Calculations on O_i in a-In-Ga-Zn-O (In:Ga:Zn = 3:2:1) (at a site where it rests at charge 0 as a peroxide ion, with O bonded to Ga at 1.94 Å, Ga at 2.00 Å, and O bonded to Zn at 1.97 Å, Zn at 2.35 Å) with r2SCAN (remark: a learned potential made the glass; not checked against measurements, and a related check on crystals missed; the RPA puts such levels lower in energy; one site in one model) yield a charge-state transition level (0/2-) under the CBM of 0.74 eV.
With HSE06, we obtain for O-site vacancy in 1:1 In:Ga amorphous oxide (cation atomic ratio) (mean over 8 sites with 3 In + 1 Ga around the O site) (remark: a learned potential made the glass; not checked against measurements; the RPA puts such levels lower in energy; some of its traps are shallow in r2SCAN, and may ionise in a larger cell) a +2/0 defect level depth below the conduction band edge (positive = below E_C), after any hop to a lower-energy site in each charge state of -0.57 eV.
With r2SCAN, we obtain for N occupying the oxygen site in amorphous 2:3:1 In-Ga-Zn oxide (at an O site originally bonded to Ga at 1.86 Å, Ga at 2.06 Å, In at 2.20 Å, In at 2.23 Å) (remark: a learned potential made the glass; not checked against measurements, and a related check on crystals missed; the RPA puts such levels lower in energy; one site in one model) a charge-state transition level (+/-) under the CBM of 0.98 eV.
With HISS, we obtain for two H at a single O vacancy site in amorphous In Zn oxide with In and Zn in the atomic ratio 1:3 (mean over sites) (remark: a learned potential made the glass; not checked against measurements) a charge-state transition level (2+/0) under the CBM of -0.47 eV and a +2/0 defect level depth below the conduction band edge (positive = below E_C), after any hop to a lower-energy site in each charge state of -0.38 eV.
With HISS, we obtain for O_i in a-In-Ga-Zn-O (In:Ga:Zn = 1:3:2) (at a site where it rests at charge 0 as a peroxide ion, with O bonded to Ga at 1.87 Å, Zn at 2.13 Å, In at 2.46 Å, and O bonded to In at 2.18 Å, In at 2.26 Å) (remark: a learned potential made the glass; not checked against measurements, and a related check on crystals missed; a single hole may be bound too weakly; one site in one model) a charge-state transition level (0/-) under the CBM of 1.18 eV, a charge-state transition level (-/2-) under the CBM of 2.09 eV, a charge-state transition level (0/-) referenced to the VBM of 2.57 eV and a charge-state transition level (-/2-) referenced to the VBM of 1.66 eV.
Calculations on a-InGaZnO4 (cooled at 3 K/ps) with interstitial O (at a site where it rests at charge 0 as a peroxide ion, with O bonded to In at 2.19 Å, In at 2.22 Å, Zn at 2.26 Å, and O bonded to Ga at 2.10 Å, Zn at 2.11 Å) with DD-PBE0 (remark: a learned potential made the glass; not checked against measurements, and a related check on crystals missed; a single hole may be bound too weakly; one site in one model) yield a charge-state transition level (0/-) under the CBM of 1.19 eV, a charge-state transition level (-/2-) under the CBM of 1.79 eV, a charge-state transition level (0/-) referenced to the VBM of 2.48 eV and a charge-state transition level (-/2-) referenced to the VBM of 1.88 eV.
With HSE06 (relaxed in HSE06), we obtain for N on O's site in amorphous In-Ga-Zn oxide (In:Ga:Zn = 2:1:1) (at an O site originally bonded to Zn at 1.91 Å, Zn at 1.95 Å, In at 2.18 Å, In at 2.28 Å) (remark: a learned potential made the glass; not checked against measurements, and a related check on crystals missed; the RPA puts such levels lower in energy; one site in one model) a charge-state transition level (+/-) under the CBM of 0.86 eV.
Calculations on O at an interstitial site in amorphous In-Ga oxide (In:Ga = 1:5 at. ratio) (at a site where it rests at charge 0 as a peroxide ion, with O bonded to Ga at 1.89 Å, In at 2.19 Å, and O bonded to Ga at 1.92 Å, Ga at 1.99 Å) with HSE06 (relaxed in HSE06) (remark: a learned potential made the glass; not checked against measurements, and a related check on crystals missed; the RPA puts such levels lower in energy; one site in one model) yield a charge-state transition level (0/2-) under the CBM of 1.50 eV.
With HSE06, we obtain for N occupying the oxygen site in amorphous 1:4:1 In-Ga-Zn oxide (at an O site originally bonded to Ga at 1.88 Å, Ga at 1.89 Å, Ga at 2.00 Å) (remark: a learned potential made the glass; not checked against measurements, and a related check on crystals missed; a single hole may be bound too weakly; one site in one model; may include the glass's own relaxation) a charge-state transition level (0/-) under the CBM of 1.64 eV and a charge-state transition level (0/-) referenced to the VBM of 1.38 eV.
Calculations on H at an interstitial site in amorphous In-Sn oxide (In:Sn = 9:1 at. ratio) (153-atom sample no. 5) with HSE06 (relaxed in HSE06) (remark: a learned potential made the glass; not checked against measurements; the RPA puts such levels lower in energy) yield an energy below the CB edge at which the formation energies of the most stable +1 site and the most stable -1 site cross (hydride only for charge -1) of -1.50 eV and an E_C − ε(+1/-1) with each charge state at its lowest-energy site of -1.19 eV.
With r2SCAN, we obtain for interstitial O in amorphous In-Zn oxide (In:Zn = 2:1) (at a site where it rests at charge 0 as a peroxide ion, with O bonded to In at 2.11 Å, In at 2.23 Å, and O bonded to Zn at 1.97 Å, In at 2.20 Å) (remark: a learned potential made the glass; not checked against measurements, and a related check on crystals missed; the RPA puts such levels lower in energy; one site in one model) a charge-state transition level (0/2-) under the CBM of 0.31 eV.
With r2SCAN, we obtain for H_i in a-In-Ga-Zn-O (In:Ga:Zn = 3:1:1) (mean over samples) (remark: a learned potential made the glass; not checked against measurements; the RPA puts such levels lower in energy; some of its traps are shallow in r2SCAN, and may ionise in a larger cell) an E_C − ε(+1/-1) with each charge state at its lowest-energy site of -0.93 eV.
Calculations on two H at a single O vacancy site in amorphous Ga Zn oxide with Ga and Zn in the atomic ratio 1:5 (mean over sites) with HSE06 (remark: a learned potential made the glass; not checked against measurements; the RPA puts such levels lower in energy) yield a charge-state transition level (2+/0) under the CBM of -0.03 eV and a +2/0 defect level depth below the conduction band edge (positive = below E_C), after any hop to a lower-energy site in each charge state of -0.01 eV.
Calculations on O-site vacancy in 1:2 In:Ga amorphous oxide (cation atomic ratio) (mean over sites) with HSE06 (relaxed in HSE06) (remark: a learned potential made the glass; not checked against measurements; the RPA puts such levels lower in energy; some of its traps are shallow in r2SCAN, and may ionise in a larger cell) yield a charge-state transition level (2+/0) under the CBM of 0.09 eV, a +2/0 defect level depth below the conduction band edge (positive = below E_C), after any hop to a lower-energy site in each charge state of -0.07 eV and a +2/0 transition level below the conduction band, with both charges kept at one site of 0.26 eV.
With rev-vdW-DF2, we obtain for In on B's site in free-standing monolayer h-BN (remark: the electrons may not be bound; the conduction band edge is a weakly bound state; such values missed their lab check) a charge-state transition level (-/2-) under the CBM of -0.79 eV.
With HSE06, we obtain for Cl occupying the oxygen site in amorphous 10:1:1 In-Ga-Zn oxide (at an O site originally bonded to Ga at 1.84 Å, In at 2.04 Å, In at 2.14 Å) (remark: a learned potential made the glass; not checked against measurements; one site in one model; the ion has left its site, so it's more like an interstitial near a neutral vacancy; includes a lasting rearrangement of the glass) a charge-state transition level (+/-) under the CBM of -0.60 eV.
Calculations on the N_O defect in a-In-Zn-O (In/Zn = 1/5) (at an O site originally bonded to Zn at 1.94 Å, Zn at 1.94 Å, Zn at 2.03 Å, Zn at 2.14 Å) with HSE06 (remark: a learned potential made the glass; not checked against measurements, and a related check on crystals missed; a single hole may be bound too weakly; one site in one model) yield a charge-state transition level (+/0) under the CBM of 0.66 eV, a charge-state transition level (0/-) under the CBM of 0.60 eV, a charge-state transition level (+/0) referenced to the VBM of 1.31 eV and a charge-state transition level (0/-) referenced to the VBM of 1.38 eV.
Calculations on interstitial H in amorphous In-Ga-Zn oxide (In:Ga:Zn = 5:1:6) (162-atom sample no. 1) with HISS (remark: a learned potential made the glass; not checked against measurements) yield an energy below the CB edge at which the formation energies of the most stable +1 site and the most stable -1 site cross (hydride only for charge -1) of -0.80 eV.
With HSE06, we obtain for N occupying the oxygen site in amorphous 2:1:3 In-Ga-Zn oxide (at an O site originally bonded to Zn at 1.85 Å, Zn at 2.10 Å, In at 2.15 Å) (remark: a learned potential made the glass; not checked against measurements, and a related check on crystals missed; the RPA puts such levels lower in energy; one site in one model) a charge-state transition level (+/-) under the CBM of 0.50 eV.
Calculations on the N_O defect in a-In-Zn-O (In/Zn = 1/1) (at an O site originally bonded to Zn at 1.96 Å, In at 2.02 Å, In at 2.14 Å) with HSE06 (remark: a learned potential made the glass; not checked against measurements, and a related check on crystals missed; a single hole may be bound too weakly; one site in one model) yield a charge-state transition level (+/0) under the CBM of 0.48 eV, a charge-state transition level (0/-) under the CBM of 0.13 eV, a charge-state transition level (+/0) referenced to the VBM of 1.61 eV and a charge-state transition level (0/-) referenced to the VBM of 1.96 eV.
Calculations on a-Ga2O3 with interstitial O (at a site where it rests at charge 0 as a peroxide ion, with O bonded to Ga at 1.95 Å, Ga at 2.01 Å, and O bonded to Ga at 2.02 Å, Ga at 2.13 Å) with r2SCAN (remark: a learned potential made the glass; not checked against measurements, and a related check on crystals missed; the RPA puts such levels lower in energy; one site in one model) yield a charge-state transition level (0/2-) under the CBM of 1.24 eV.
With HSE06, we obtain for the F_O defect in a-Ga-Zn-O (Ga/Zn = 5/1) (at an O site originally bonded to Ga at 1.85 Å, Ga at 1.85 Å, Ga at 1.89 Å) (remark: a learned potential made the glass; not checked against measurements; one site in one model; the ion has left its site, so it's more like an interstitial near a neutral vacancy; a lower form of another sort isn't counted) a charge-state transition level (+/-) under the CBM of 0.31 eV.
Calculations on the N_O defect in a-Ga-Zn-O (Ga/Zn = 1/1) (at an O site originally bonded to Ga at 1.83 Å, Ga at 1.84 Å, Zn at 1.98 Å) with r2SCAN (remark: a learned potential made the glass; not checked against measurements, and a related check on crystals missed; the RPA puts such levels lower in energy; one site in one model) yield a charge-state transition level (+/-) under the CBM of 1.69 eV.
Calculations on two H at a single O vacancy site in amorphous Ga Zn oxide with Ga and Zn in the atomic ratio 1:2 (mean over sites) with HSE06 (remark: a learned potential made the glass; not checked against measurements; the RPA puts such levels lower in energy) yield a charge-state transition level (2+/0) under the CBM of 0.05 eV and a +2/0 defect level depth below the conduction band edge (positive = below E_C), after any hop to a lower-energy site in each charge state of 0.10 eV.